[r2SCAN on HSE06 geometries] AlN, Ca substituting for Al neighboring Ca substituting for Al, charge 0, spin 1, about C1 symmetry, nucleus: Al with 4 N at 1.86 to 1.90 Å, 3.81 Å from the atom with the most spin: ²⁷Al CQ = 5.41 MHz, site spin magnetisation (Voronoi-cell integration) = -0.005 electrons